| Crystal | Symmetry | System | Functional | Remark | Result |
|---|---|---|---|---|---|
| α-AlF₃ | - | Se replacing F (SeF) | r²SCAN with HSE06 band edges | the host's gap may be too narrow; this method missed its lab check | transition level above valence band (+1/0) 4.30 eV; transition level below conduction band (+1/0) 6.21 eV; transition level above valence band (0/-1) 6.80 eV; transition level below conduction band (0/-1) 3.72 eV |
| wurtzite AlN | No. 186 | Ti replacing Al (TiAl), total spin moment of 1 μB in the 0 charge state and 2 μB in the -1 charge state | DFT (r2SCAN) | this method missed its lab check | transition level above valence band (0/-1) 4.38 eV; transition level below conduction band (0/-1) 0.52 eV |
| rhombohedral YOF | R-3m | Cd on Y's site | r²SCAN with HSE06 band edges | the carriers may be the host's own; a charge may not be stable; the host's gap may be too narrow; the carriers probably lie mostly on the host's atoms; this method missed its lab check | transition level above valence band (+1/0) 1.11 eV; transition level below conduction band (+1/0) 5.53 eV |
| wurtzite ZnO | No. 186 | Na–Na complex (NaZn–NaZn), ground-state structure at each charge state q | DD-r²SCAN | the pair may not be bound; not checked against measurements | transition level above valence band (-1/-2) 1.58 eV; pressure coefficient of the transition level's height above the valence band (-1/-2) -11 meV/GPa; pressure coefficient of the transition level's depth below the conduction band (-1/-2) 26 meV/GPa |
| alpha-Al₂O₃ | No. 167 | Hg replacing Al (HgAl), total spin moment of 2 μB in the +1 charge state and 1 μB in the 0 charge state | hybrid DFT (HSE06) | - | transition level above valence band (+1/0) 1.59 eV; transition level below conduction band (+1/0) 6.53 eV |
| monoclinic InGaZnO₄ | No. 10 | Li–Sn complex (LiZn–SnIn), cation-ordered structure, In site coordinated by 6 O, average distance 2.19 Å, total magnetic moment 1 μB for q = +1 and 0 μB for q = 0, metastable configuration for q = +1 | hybrid DFT (HSE06) | the pair isn't bound at some charges | transition level above valence band (+1/0) 0.22 eV; transition level below conduction band (+1/0) 2.80 eV |
| substitutional Te at one Se site next to a vacant Se site in the same Se plane of freestanding single-layer 2H-WSe₂ | - | - | r²SCAN+rVV10 | such values missed their lab check | transition level above valence band (0/-1) 1.50 eV; transition level below conduction band (0/-1) 0.20 eV; transition level relative to the vacuum level (0/-1) -3.85 eV |
| zinc-blende GaP | F-43m | As on Ga's site, net spin 0 μB at charge +2 and 1 μB at charge +1 | DFT (r2SCAN) | the same atoms are lower as another defect; this method missed its lab check | transition level above valence band (+2/+1) 0.43 eV; transition level below conduction band (+2/+1) 1.42 eV |